Computed values

Formula & Space group & System & Method & Remark & Result & measured \\
\hline
In₂BP₃ & I4̄m2 & biaxial ε∥ = -0.5%, (001) plane & hybrid DFT (HSE06) & - & theoretical band gap Eg 1.08 eV & - \\
Zn5S3Se2 & R-3m & - & DFT (PBEsol) & without LO-TO splitting & highest Γ-point phonon frequency 282 cm^-1 & - \\
ZrTi₂Cu & P4/mmm & - & DFT (r2SCAN) & - & bulk resistivity at room temperature 70.9 μΩ cm & - \\
Heusler ScCu₂In & Fm3̄m & biaxial ε∥ = +1%, (001) plane & CHGNet 0.3.0 (machine-learned potential) & without LO-TO splitting & highest Γ-point phonon frequency 162 cm^-1 & - \\
Sc4InAl3N8 & R3m & - & DFT (PBEsol) & doubtful & mean clamped-ion dielectric constant 9.363; average κL at 300 K 10.59 W/mK; lattice contribution to the thermal conductivity normal to the c axis at 300 K 11.73 W/mK; c-axis component of the lattice thermal conductivity tensor at 300 K 8.297 W/mK; mean phonon thermal conductivity κph at 300 K, excluding phonon-isotope scattering 10.59 W/mK; direction-averaged n(0) 3.060 & - \\
Co₂Al₂Ge & P3̄m1 & - & optB88-vdW & - & ΔHf -0.43 eV/atom & - \\
Ba₂V₂Se₂OF₂ & I4/mmm & - & DFT (PBEsol) & not the ground state; doubtful: it relaxed to a cell whose proportions differ from the given one's by over 8% & atomic volume 17.8 Å³/atom & - \\
SrPbCu2O2Te2 & P3m1 & - & PBEsol+DMFT & - & largest long-lived d-shell local moment in the paramagnetic state 0.016 Bohr magnetons; maximum equal-time d-shell moment 0.424 Bohr magnetons; mass enhancement m*/m 1.008 & - \\
Zr₄AuCu & Cmmm & - & DFT (PBEsol) & without LO-TO splitting & highest Γ-point phonon frequency 212 cm^-1 & - \\
rock-salt zinc oxide & Fm3̄m & - & DFT (r2SCAN) & - & static dielectric constant 24.3 & ZnO (P63mc): static permittivity = 9.26 \\
Mg₂ZrN₂ & P3̄m1 & - & DFT (PBEsol) & - & lowest optical-branch frequency at the BZ center (negative for an imaginary mode) 171.6 cm^-1; e-ph resistivity at 300 K (I ∥ ab) 13.14 μΩ cm; phonon contribution to the c-axis resistivity at 300 K 74.68 μΩ cm; electron-phonon mass enhancement parameter λ 0.348; electronic mean free path at T = 300 K 13.09 nm & - \\
10H-silicon carbide & P3m1 & +1% [0001] uniaxial strain & DFT (r2SCAN) & - & a-axis lattice constant 3.076 angstrom; length of lattice vector c 25.43 angstrom; mass density 3.195 g cm⁻³; mean NN distance 1.887 angstrom; shortest Si nearest-neighbour distance 1.886 angstrom; maximum distance from Si to its first-shell neighbors 1.909 angstrom & unstrained SiC (10H, P3m1): a = 3.08, c = 25.18 Å; unstrained SiC (α (6H), P63mc): density = 3.2 g/cm³ \\